Calculated properties

Calculations on lanthanum substituting for calcium (La_Ca) (6-fold site) in rhombohedral Ca4PdO6 (R-3c) (1-in-16 replacement) with AM05 yield a net spin moment of the cell of 1 μB and a largest spin moment on one atom of 0.210 μB.

Calculations on a neutral Te-on-Mo antisite (site 1 of 2) in WMo2VTe8 (P1) (24-atom cell) with HSE06 (remark: doubtful) yield a net spin moment of the cell of 2.223 μB and a largest spin moment on one atom of 1.664 μB.

With MS0, we obtain for beryllium substituting for silicon (Be_Si) in cubic BaSi2 (x_Be = 12.5%) a net spin moment of the cell of 0.001 μB and a largest spin moment on one atom of 0.000 μB.

Calculations on a neutral Cr vacancy (site 1 of 2) in ScAgCr2O8 (I-4m2) (36-atom cell) with TASK yield a net spin moment of the cell of 4 μB and a largest spin moment on one atom of 0.821 μB.

Calculations on manganese substituting for vanadium (Mn_V) in rhombohedral VIn2AlO6 (R3) (1-in-4 replacement) with r²SCAN+rVV10 yield a net spin moment of the cell of 10 μB and a largest spin moment on one atom of 4.002 μB.

With LDA, we obtain for nitrogen substituting for sulfur (N_S) (site 2 of 2) in monoclinic Al2S2ClBr (Cm) (1-in-12 replacement) a net spin moment of the cell of 0.997 μB and a largest spin moment on one atom of 0.644 μB.

Calculations on phosphorus substituting for oxygen (P_O) (site 1 of 2) in rhombohedral CdBi2PbO6 (R3) (1-in-24 replacement) with PBEsol yield a net spin moment of the cell of 1 μB and a largest spin moment on one atom of 0.254 μB.

With PBEsol, we obtain for gallium substituting for zinc (Ga_Zn) (next to 2 S and 2 Se) in monoclinic Zn3SSeTe (C2) (1-in-15 replacement) (remark: doubtful: it relaxed to a cell whose proportions differ from the given one's by over 8%) a net spin moment of the cell of 0.776 μB and a largest spin moment on one atom of 0.192 μB.

With WC, we obtain for a neutral aluminum-on-phosphorus antisite (Al_P) (site 1 of 3) in monoclinic Ga6Al2P3As5 (Pm) (32 atoms/cell) (remark: doubtful) a net spin moment of the cell of 0.075 μB.

With vdW-DF2, we obtain for chromium substituting for gallium (Cr_Ga) in tetragonal Ga2Te5 (I4/m) (1-in-8 replacement) a net spin moment of the cell of 3 μB and a largest spin moment on one atom of 2.997 μB.

Calculations on arsenic substituting for tellurium (As_Te) (4-fold site) in monoclinic CsAlTe2 (C2) (1-in-16 replacement) with r2SCAN yield a net spin moment of the cell of 1.002 μB and a largest spin moment on one atom of 0.342 μB.

With rVV10, we obtain for a neutral oxygen self-interstitial (O_i) in triclinic NiCO5 (P1) (35 atoms/cell) (remark: doubtful: a missing or small moment may come from starting with too little spin, or none) a net spin moment of the cell of 10 μB.

Calculations on bismuth substituting for zinc (Bi_Zn) in tetragonal ZnBr2 (P42/nmc) (1-in-8 replacement) with r²SCAN+D3(BJ) yield a net spin moment of the cell of 1 μB and a largest spin moment on one atom of 0.428 μB.

Calculations on a neutral H vacancy in CaH2O2 (P-3m1) (45-atom cell) with r²SCAN+D3(BJ) yield a net spin moment of the cell of 1 μB and a largest spin moment on one atom of 0.887 μB.

With r²SCAN+D3(BJ), we obtain for germanium substituting for nitrogen (Ge_N) (6-fold site) in tetragonal BaHfN2 (P4/nmm) (1-in-16 replacement) a net spin moment of the cell of 1 μB and a largest spin moment on one atom of 0.315 μB.

Calculations on nickel substituting for silicon (Ni_Si) in ε-FeSi (P213) (1-in-16 replacement) with optPBE-vdW yield a net spin moment of the cell of 4.088 μB and a largest spin moment on one atom of 0.798 μB.

Calculations on monoclinic MnCd7As16 (C2) (dopants close together) with r2SCAN yield a net spin moment of the cell of 10 μB, a largest spin moment on one atom of 4.475 μB and an interaction energy of the pair (negative for attraction) of -0.007 eV.

With rVV10, we obtain for iodine substituting for sulfur (I_S) (site 7 of 8) in trigonal TiSn3S8 (P3m1) (1-in-24 replacement) (remark: doubtful: the moment doesn't fit the electron count, so bands are partly filled on this k-mesh) a net spin moment of the cell of 0.577 μB and a largest spin moment on one atom of 0.080 μB.

With TASK, we obtain for a neutral Li interstitial in Tl2CrFeF6 (I4/mmm) (30-atom cell) (remark: doubtful: the moment doesn't fit the electron count, so bands are partly filled on this k-mesh) a net spin moment of the cell of 24.72 μB and a largest spin moment on one atom of 4.080 μB.

With DD-RSH-CAM, we obtain for a neutral Cs vacancy in Cs2CuAuCl2Br4 (I4/mmm) (30-atom cell) (remark: doubtful) a net spin moment of the cell of 1 μB.

With r2SCAN, we obtain for iron substituting for tin (Fe_Sn) in chalcopyrite ZnSnP2 (I-42d) (1-in-8 replacement) a net spin moment of the cell of 4 μB and a largest spin moment on one atom of 3.361 μB.

With r2SCAN, we obtain for a neutral vanadium-on-iron antisite in wolframite-type FeVO4 (P2/c) (24 atoms/cell) (remark: not the ground state; doubtful: the moment doesn't fit the electron count, so bands are partly filled on this k-mesh) a net spin moment of the cell of 15.89 μB and a largest spin moment on one atom of 3.904 μB.

Calculations on the neutral aluminum vacancy (V_Al) (site 2 of 2) in orthorhombic Ga4Al3P7 (Imm2) (28 atoms/cell) with PBEsol (remark: doubtful: the moment doesn't fit the electron count, so bands are partly filled on this k-mesh) yield a net spin moment of the cell of 0.811 μB and a largest spin moment on one atom of 0.155 μB.

Calculations on antimony substituting for tellurium (Sb_Te) (site 6 of 7) in triclinic W2Mo2STe7 (P1) (1-in-14 replacement) with LDA (remark: doubtful) yield a net spin moment of the cell of 0.333 μB and a largest spin moment on one atom of 0.091 μB.